First-principles data

Calculations on the reaction Si-CH3 + H2O → Si-OH + CH4 of one molecule with one Si-CH3 bond in porous organosilicate glass (SiCOH) with two methyl groups to three Si (modelled as Si27C18O45H54) (at one 1.84 Å bond picked as typical, with the attacked Si bonded to 3 O and 1 C, and the leaving C to 3 H and 1 Si at angles of 111°, 111° and 111° to the bond) with r2SCAN+rVV10 (remark: this method missed its lab check on reaction energies; the glass is a bond-switching model) yield a free energy of reaction (each gas at 1 bar, with the by-product removed to the gas, 25 °C) of -1.08 eV, a free energy of reaction (each gas at 1 bar, with the by-product removed to the gas, 400 °C) of -1.00 eV and a free energy of reaction (each gas at 1 bar, with the by-product removed to the gas, 900 °C) of -0.89 eV.

Calculations on the reaction Si-O + H2S → Si-SH + H-O of one molecule with one Si-O bond in a-SiO$_2$ (one site chosen for a low-lying TS, d(Si–O) = 1.63 Å, ∠Si–O–Si = 117°, 4 O on the attacked Si, 2 Si on the leaving O) with r2SCAN+rVV10 (remark: this method missed its lab check on reaction energies; a learned potential made the glass) yield a free energy of reaction (each gas at 1 bar, 25 °C) of 1.20 eV, a free energy of reaction (each gas at 1 bar, 400 °C) of 1.81 eV and a free energy of reaction (each gas at 1 bar, 900 °C) of 2.58 eV.

With r2SCAN+rVV10, we obtain for the reaction Si-N + NH3 → Si-NH2 + H-N of one molecule with one Si-N bond in amorphous SiBCN with 8% H (modelled as Si28B24N54C8H10) (at one 1.75 Å bond picked as typical, with the attacked Si bonded to 4 N, and the leaving N to 3 Si at angles of 99° and 125° to the bond) (remark: this method missed its lab check on reaction energies; the glass is a bond-switching model; this glass's gap and easiest reactions may be those of defects; the attacked bond doesn't fully break; the search may have missed a lower form) a free energy of reaction (each gas at 1 bar, 25 °C) of 4.33 eV, a free energy of reaction (each gas at 1 bar, 400 °C) of 4.97 eV and a free energy of reaction (each gas at 1 bar, 900 °C) of 5.79 eV.

Calculations on the reaction Si-C + H2O → Si-OH + H-C of one molecule with one Si-C bond in a-SiCN:H with 39 at.% H (modeled as Si$_{36}$N$_{22}$C$_{28}$H$_{54}$) (one representative site, d(Si–C) = 1.9 Å, attacked Si bound to 1 N + 3 C, leaving C to 1 H + 3 Si, ∠Si–C–X = 104°, 110°, 121°) with r2SCAN+rVV10 (remark: this method missed its lab check on reaction energies; the glass is a bond-switching model) yield a free energy of reaction (each gas at 1 bar, 25 °C) of 1.58 eV, a free energy of reaction (each gas at 1 bar, 400 °C) of 2.19 eV and a free energy of reaction (each gas at 1 bar, 900 °C) of 2.97 eV.

With r2SCAN+rVV10, we obtain for the reaction Si-O + HF → Si-F + H-O of one molecule with one Si-O bond in H-free amorphous silicon oxycarbide with 9 at.% C (Si$_{42}$C$_{10}$O$_{64}$ model) (for one representative 1.63 Å Si–O bond, attacked Si coordinated by 4 O, leaving O by 2 Si, Si–O–Si angle 134°) (remark: this method missed its lab check on reaction energies; the glass is a bond-switching model; the attacked bond doesn't fully break) a free energy of reaction (each gas at 1 bar, 25 °C) of 0.66 eV, a free energy of reaction (each gas at 1 bar, 400 °C) of 1.23 eV and a free energy of reaction (each gas at 1 bar, 900 °C) of 1.97 eV.

With r2SCAN+rVV10, we obtain for the reaction P-O + H2 → P-H + H-O of one molecule with one P-O bond in phosphorus-doped oxide (PSG) with 1 P per 8 Si (Si$_{32}$P$_4$O$_{74}$ cell) (at a representative 1.57 Å P–O bond, attacked P coordinated by 4 O, leaving O by 1 P and 1 Si, P–O–Si angle 153°) (remark: this method missed its lab check on reaction energies; the glass is a bond-switching model) a free energy of reaction (each gas at 1 bar, 25 °C) of 0.99 eV, a free energy of reaction (each gas at 1 bar, 400 °C) of 1.48 eV and a free energy of reaction (each gas at 1 bar, 900 °C) of 2.15 eV.

Calculations on the reaction Si-Si + HCl → Si-Cl + H-Si of one molecule with one Si-Si bond in a-SiC:H with 42 at.% H (modeled as Si$_{40}$C$_{44}$H$_{60}$) (for one 2.39 Å bond taken as typical, with Si (coordinated to 2 C and 2 Si, at 95°, 115° and 130° to the bond) displaced from the attacked Si (coordinated to 1 H, 2 C and 1 Si)) with r2SCAN+rVV10 (remark: this method missed its lab check on reaction energies; the glass is a bond-switching model) yield a free energy of reaction (each gas at 1 bar, 25 °C) of 0.87 eV, a free energy of reaction (each gas at 1 bar, 400 °C) of 1.47 eV and a free energy of reaction (each gas at 1 bar, 900 °C) of 2.26 eV.

With r2SCAN+rVV10, we obtain for the reaction Si-N + HF → Si-F + H-N of one molecule with one Si-N bond in amorphous Si$_{44}$N$_{62}$H$_{26}$ (a model of SiN:H at 20 at.% H concentration) (representative scissile bond of 1.8 Å, attacked Si center 4-fold coordinated by N, departing N 3-fold by Si, angled 113° and 140° from that bond) (remark: this method missed its lab check on reaction energies; the glass is a bond-switching model; the attacked bond doesn't fully break) a free energy of reaction (each gas at 1 bar, 25 °C) of 1.01 eV, a free energy of reaction (each gas at 1 bar, 400 °C) of 1.61 eV and a free energy of reaction (each gas at 1 bar, 900 °C) of 2.39 eV.

With r2SCAN+rVV10, we obtain for the reaction Si-O + H2O → Si-OH + H-O of one molecule with one Si-O bond in B- and P-doped silica glass with B:P:Si = 3:2:14 (simulated as Si$_{28}$B$_6$P$_4$O$_{75}$) (for one representative 1.62 Å Si–O bond, attacked Si coordinated by 4 O, leaving O by 2 Si, Si–O–Si angle 143°) (remark: this method missed its lab check on reaction energies; the glass is a bond-switching model) a free energy of reaction (each gas at 1 bar, 25 °C) of 0.75 eV, a free energy of reaction (each gas at 1 bar, 400 °C) of 1.34 eV and a free energy of reaction (each gas at 1 bar, 900 °C) of 2.09 eV.

With r2SCAN+rVV10, we obtain for the reaction Si-C + H2 → Si-H + H-C of one molecule with one Si-C bond in organosilicate glass (SiCOH) with CH2 as a quarter of its bridges (modelled as Si32C16O48H32) (at one 1.87 Å bond picked for a low product, with the attacked Si bonded to 2 O and 2 C, and the leaving C to 2 H and 2 Si at angles of 107°, 111° and 116° to the bond) (remark: this method missed its lab check on reaction energies; the glass is a bond-switching model) a free energy of reaction (each gas at 1 bar, 25 °C) of 0.42 eV, a free energy of reaction (each gas at 1 bar, 400 °C) of 0.89 eV and a free energy of reaction (each gas at 1 bar, 900 °C) of 1.52 eV.

With r2SCAN+rVV10, we obtain for the reaction Si-N + HF → Si-F + H-N of one molecule with one Si-N bond in Si-rich a-SiN:H with 13 at.% H (Si$_{52}$N$_{56}$H$_{16}$ model) (representative scissile bond of 1.75 Å, attacked Si center 4-fold coordinated by N, departing N 3-fold by Si, angled 118° and 127° from that bond) (remark: this method missed its lab check on reaction energies; the glass is a bond-switching model; the attacked bond doesn't fully break) a free energy of reaction (each gas at 1 bar, 25 °C) of 1.18 eV, a free energy of reaction (each gas at 1 bar, 400 °C) of 1.78 eV and a free energy of reaction (each gas at 1 bar, 900 °C) of 2.55 eV.

With r2SCAN+rVV10, we obtain for the reaction B-N + HF → B-F + H-N of one molecule with one B-N bond in non-crystalline sp² BN (representative scissile bond of 1.46 Å, attacked B center 3-fold coordinated by N, departing N 3-fold by B, angled 121° and 129° from that bond) (remark: this method missed its lab check on reaction energies; the glass is a bond-switching model) a free energy of reaction (each gas at 1 bar, 25 °C) of -0.02 eV, a free energy of reaction (each gas at 1 bar, 400 °C) of 0.58 eV and a free energy of reaction (each gas at 1 bar, 900 °C) of 1.35 eV.